Task: estimate the r²SCAN result for Zr at the Hf position next to Ti at the Hf position (Zr_Hf–Ti_Hf) in monoclinic hafnia (charge 0, atom: O with 1 Ti at 1.92 Å, 1 Zr at 2.09 Å and 1 Hf at 2.16 Å, 1.9 Å from the defect).
Answer: net Bader charge on O in the ground state -1.23 e and Bader charge difference Δq of O (defective minus pristine crystal) 0.06 e

Q: What does DFT-LDA give for tetragonal P42/nmc HfO₂ with Ba and Ta substituting 6.25% and 12.5% of the cations, respectively (zero external stress, random alloy modelled by one Hf₂₆Ta₄Ba₂O₆₄ SQS) (remark: the same calculation in r2SCAN+rVV10 missed its lab check; the tetragonal cell is distorted, and is tetragonal only on average; the atoms moved further after the cell was relaxed, which leaves some stress)?
A: The ⟨ε^S⟩, static relative permittivity is 35.9, the lowest principal static κ at fixed strain is 23.6, the intermediate principal clamped static permittivity ε^S is 34.0 and the largest principal static dielectric constant at fixed strain is 50.2.

Q: What does optB88-vdW on rev-vdW-DF2 geometries give for an ordered monolayer of the alcohol C8H18O (R-OH → RO* + ½ H2, R = octyl) on unmodified silver (111) (grafting density 5.56 molecules/nm², 2 per simulation cell) (remark: this kind of calculation missed its lab check; such changes were mostly too negative; noisy by about 0.05 eV)?
A: The overlayer-induced change in work function ΔW is -0.72 eV.

Task: estimate the rev-vdW-DF2//r2SCAN+rVV10 result for the ligand transfer F* + Al(CH3)3 → CH3* + AlF(CH3)2, which hands CH3 to a top Al atom (originally bonded to 2 O and 2 F; already with 1 CH3 in place of as many F) on fluorinated α-Al₂O₃(0001) with 10.2×10¹⁴ F/cm² (1.37 nm² supercell) (remark: r2SCAN+rVV10 missed its lab check on barriers; a higher saddle may lie on the way; a lower path may exist; the saddle may be that of another motion; the starting surface has a lower form).
Answer: activation barrier relative to the adsorbed state 0.87 eV and ETS relative to the separated reactants -0.27 eV

Task: estimate the harmonic transition-state theory on RPBE//rev-vdW-DF2 result for the decomposition of chemisorbed or physisorbed CHN(CH)CHCHN to surface-bound CHN(C)CHCHN and H on Co/Si-terminated CoSi₂(110).
Answer: log10(kf/s⁻¹) at 200 °C 3.8, log10(kf/s⁻¹) at 300 °C 5.4 and log10(kf/s⁻¹) at 400 °C 6.6

Q: What does LAK ΔSCF on r2SCAN geometries give for an O atom (bonded to 1 Hf at 2.04 Å and 2 Zr at 2.15 to 2.16 Å; 3.3 Å from the defect's centre; 3.6 Å into the orthorhombic Hf0.5Zr0.5O2 from the electrode's outer plane that the polarization points towards) at an O vacancy (2.0 Å into the orthorhombic Hf0.5Zr0.5O2 from the electrode's outer plane that the polarization points towards) in a stack of orthorhombic Hf₀.₅Zr₀.₅O₂ sandwiched between W(001) electrodes (remark: atoms' shifts narrowly missed their lab check; one small model of the interface; the shift's zero is unsure by a few tenths of an eV)?
A: The O 1s binding-energy shift relative to the defect-free orthorhombic Hf₀.₅Zr₀.₅O₂ mean line, 3–5.5 Å from the metal interface is -0.34 eV.

Q: What does a mean-field microkinetic model on rev-vdW-DF2 (worse than guessing on published processes) give for thermal ALD of RuSi on Ru/Si-terminated CsCl-type RuSi(110) from Ru(Me-amd)2(CO)2, then SiH2I2 (doses: 10 Pa for 2 s then 100 Pa for 10 s, with 5 s purges, Me-amd: N,N'-dimethylacetamidinate) (remark: this model missed its lab check; growth from the precursor alone may be false; the model has no sink for the precursor's carbon, so any that stays limits growth; some by-products' volatility is assumed; saturation is unsure, as dense layers rebuild the surface; no growth of RuSi, with solid Si3N4 favoured; that may be false, as this functional puts deposition too far uphill)?
A: The net GPC (Si, 100 °C) is 0.0050 atoms/nm², the net GPC (Si, 200 °C) is 0.0054 atoms/nm², the net GPC (Ru, 300 °C) is 0.00 atoms/nm² and the net GPC (Si, 300 °C) is 0.00 atoms/nm².

Q: What does r2SCAN+rVV10//rev-vdW-DF2 give for adsorbed Al(CH₃)₂Cl on the mixed Al/Ni-terminated (110) surface of NiAl with an ethylcyclopentadienyl (EtCp) precoverage of 3.0 per nm² (supercell area of 1.64 nm²) (remark: the same calculation in rev-vdW-DF2 missed its lab check on clean surfaces; it may split as it lands)?
A: The adsorbate binding energy (negative = attractive) is -1.25 eV.

Q: What does GGA-PBEsol give for the band of the O-H stretch of weakly hydrogen-bonded OH bonded to two Zn (one mode per cell) at the reacting site after the step O-H* + O-AlCl2* → (O)2AlCl* + HCl (earlier: AlCl3 monomer binds at O-H and loses Cl as HCl) on a-InGaZnO₄ terminated by OH at an areal density of 6.9 nm⁻² (1.2 nm² surface cell) (remark: not checked against measurements; one small patch, and a learned potential made the glass; other bonds also changed, which the equation doesn't show; the product may have lower forms; rough, from few k-points)?
A: The integrated IR absorption intensity per cell, summed over both in-plane polarisations is 66 km/mol.

Q: What does r²SCAN give for an intact Al–O bond close to the Al₂O₃/Ge(001) interface (0.9 Å into the amorphous Al2O3 from interface 1, the upper (001) face of Ge against Al2O3, total charge 0, reaction: Al-O + HF → Al-F + H-O) (remark: one path at one site in one model; a route with other bond changes is lower; not checked against measurements)?
A: The forward reaction barrier is 0.99 eV.

Q: What does HSE give for Mo at the Ga position (Mo_Ga) in zinc-blende gallium phosphide in F-43m (ground-state configuration in each charge state) (remark: not checked against measurements)?
A: The hydrostatic strain-induced shift in formation energy for charge state q = 0 at ΔV/V = -1.5% is 17 meV, the hydrostatic strain-induced shift in formation energy for charge state q = 0 at ΔV/V = +1.5% is -16 meV, the change in defect formation energy at -2% biaxial strain in the (001) plane, most favorable orientation, charge state 0 is -18 meV, the change in defect formation energy at +2% biaxial strain in the (001) plane, most favorable orientation, charge state 0 is -53 meV, the formation enthalpy change of the defect in charge state 0 with uniaxial loading along [110] to -1% strain, preferred orientation is -4 meV and the formation enthalpy change of the defect in charge state 0 with uniaxial loading along [110] to +1% strain, preferred orientation is -12 meV.

Task: estimate the r²SCAN result for interstitial-type O defect near the boundary of non-crystalline ZrO₂ on non-crystalline SiO₂ (0.8 Å from interface 1 in a-ZrO₂, bonded to 2 O for q = +2 and to 3 Zr for q = -2) (remark: one site in one model; a metastable level in HSE06; the defect moves or rebonds away from this site; its depth differs with its charge; the same calculation in HSE06 missed its lab check).
Answer: (+1/0) charge transition level above the VBM of amorphous ZrO₂ 0.44 eV